DFT results

Compound  Method  Remark  ΔE_form against gas-phase CH4, NH3, H2O, SiH4 and H2 [eV]
SiHOCH(CH2N(CH3)2)(CH3) adsorbed on the Ni(111) surface  optB88-vdW//rev-vdW-DF2  the same calculation in rev-vdW-DF2 missed its lab check  1.60